Computed values

r2SCAN predicts that Fe substituting for Pb in alpha-PbO2 (Pbcn) (1 in 8) has a lattice constant a of 4.961 Å, a lattice constant b of 5.881 Å, a lattice constant c of 5.402 Å, a mean distance from the doped site to its 6 nearest neighbours of 1.896 Å and a change in volume per atom of -4.180 %.